DFT results

[r2SCAN] Ca2Pd5Ga4 (Fmmm): formation energy = -0.75 eV/atom
[r2SCAN+rVV10] Cs2TcO3F3 (P3m1): formation energy = -2.39 eV/atom
[r2SCAN] Sc2HfC2Br (P6_3/mmc, no. 194): formation energy = -1.17 eV/atom
[HSEsol] RhTaO4 (Pca2_1, no. 29): formation energy = -2.16 eV/atom
[r2SCAN+U+rVV10] Sr5CuO3(O2)3 (P2/c, no. 13): formation energy = -2.25 eV/atom
[r2SCAN+U] VReO6 (P1), no spin: formation energy = -1.97 eV/atom
[r2SCAN+rVV10] Zn7GeF16 (Pm, no. 6): formation energy = -2.53 eV/atom
[r2SCAN] LaCdPTe (P3m1, no. 156): formation energy = -1.13 eV/atom
[r2SCAN] SrAu2Zn9 (I41/amd): formation energy = -0.29 eV/atom
[r2SCAN] MgBe6N4 (R-3m, no. 166): formation energy = -0.84 eV/atom
[r2SCAN+rVV10] Na2Hg2CdS4 (Pbcn): formation energy = -0.73 eV/atom
[r2SCANh] Sr8Ag7Cu(AsO4)8 (C2, no. 5): formation energy = -1.82 eV/atom
[r2SCAN] La4CuSb4 (P-43m): formation energy = -1.31 eV/atom
[r2SCAN+rVV10] GdBi7MnGe7Te20 (Cm, no. 8): formation energy = -0.27 eV/atom
[r2SCAN] RuTa2O6 (P4_2/mnm, no. 136): formation energy = -2.53 eV/atom
[r2SCAN+rVV10] Li2TbYTe4 (Cm, no. 8): formation energy = -1.50 eV/atom
[r2SCAN] η-Ta2N3: formation energy = -1.24 eV/atom
[r2SCAN+D4] FrAl2SbTe2 (P-4m2, no. 115): formation energy = -0.68 eV/atom
[r2SCAN+rVV10] YNiAl2 (Cmcm, no. 63): formation energy = -0.68 eV/atom
[r2SCAN+U+rVV10] NaCu3O4 (Pm-3n, no. 223): formation energy = -0.93 eV/atom
[r2SCAN] FeAuSe2 (Pna2_1, no. 33): formation energy = -0.20 eV/atom
[PBEsol] NbWCo2BC (Pmc2_1, no. 26): formation energy = -0.40 eV/atom
[r2SCAN] Cs5Rb10Cu15SbO4(AsO4)9 (Cm): formation energy = -1.37 eV/atom
[r2SCAN+rVV10] CsCuSnS3 (P2_1/m, no. 11): formation energy = -0.73 eV/atom
[r2SCAN] MgZnAs2 (P2_12_12_1, no. 19): formation energy = -0.38 eV/atom
[r2SCAN] UPt6Sn (P4/mmm, no. 123): formation energy = -0.59 eV/atom
[r2SCAN] ScHf4N5 (I4/m, no. 87): formation energy = -1.99 eV/atom
[HSE06] Zn23Cr7TiSnN32 (Cm): formation energy = -0.05 eV/atom
[r2SCAN] Ni3Cd2Sn (Fmm2, no. 42): formation energy = -0.03 eV/atom
[r2SCAN+rVV10] TiVC2 (R-3m, no. 166): formation energy = -0.80 eV/atom
[r2SCAN] magnesium sulfide (MgS) (P6_3/mmc, no. 194): formation energy = -1.66 eV/atom [expt.: MgS (Fm-3m): formation enthalpy = -347 kJ/mol (298 K)]
[r2SCAN+U] CuBe4O5 (P4_2/mmc, no. 131): formation energy = -2.58 eV/atom